DFT results

With HISS, we obtain for the (11-20) surface of NiAgCu2 (space group R3m) (6.6 Å film) (remark: doubtful: it includes the strain energy of another functional's geometry) a γ_surf of 0.84 J m-2.

Calculations on the (110) surface of Ag7Cu3 (space group P4mm) (4.0 Å film) with DFT (r2SCAN) yield an electron work function of 4.31 eV.

With PET-OMat-S (machine-learned potential), we obtain for Cd4Au4In3Sn (space group P-43m) a volume per atom of 24.2 A^3/atom.

With DFT (r2SCAN), we obtain for a Pb-on-Hf substitution (site 1 of 3) in Hf5Zr2N7 (space group I4/mmm) (10% Pb doping) a unit-cell edge length a of 3.238 Å, a c-axis lattice parameter of 32.24 Å, a mean dopant-site bond length (CN = 6) of 2.350 Å and a volume change per atom of 2.991 %.

Calculations on Te substituting for I (next to 1 Bi, 4 I, 4 O and 4 Y) in a sheet of YBiO2I2 (1 in 8) with DFT-PBEsol (remark: doubtful) yield a net spin magnetic moment per cell of 0.333 μ_B and a maximum spin magnetic moment on a single atom of 0.192 μ_B.

With vdW-DF2, we obtain for a (101)-oriented Pt4Sn surface (space group I4/m) (10.2 Å thin film) (remark: doubtful: it includes the strain energy of another functional's geometry) a γ_surf of 0.84 J m-2.

Calculations on a sheet of NaCN4H3O (space group Pmma) (1 layer) with DFT (r2SCAN) yield an electron affinity of 1.19 eV.

With DFT (r2SCAN), we obtain for a Pb-on-Bi substitution in BiCrS3 (space group P-1) (1 out of 6) (remark: doubtful: it includes the strain energy of another functional's geometry) a substitutional energy of -0.06 eV.

With hybrid DFT (HSE06), we obtain for Na2H6N4C4O5F (space group Cm) (middle pair) (remark: doubtful: it includes the strain energy of another functional's geometry) a pair interaction energy E_int (negative values indicate attraction) of -0.881 eV.

With DFT-PBEsol, we obtain for a film with its surfaces parallel to the (110) planes of Y3Au2Zn (roughly 13 Å in thickness, outermost Au sites occupied by Ag) a mean nearest-neighbour distance of 2.983 Å, a thickness d from the bottommost to the topmost atom of 10.08 Å and a dNN between a substituted site and the rest of the film of 2.978 Å.

With DFT (LDA), we obtain for a neutral vacancy on the In sublattice (site 3 of 7) in In7PAs4Sb2 (space group R3m) (42-atom supercell) (remark: doubtful) a net spin magnetic moment per cell of 0.000 μ_B and a maximum spin magnetic moment on a single atom of 0.000 μ_B.

Calculations on Ti3Mo3Al2 (space group R32) with DFT-PBEsol yield a ΔHf of -0.27 eV/atom.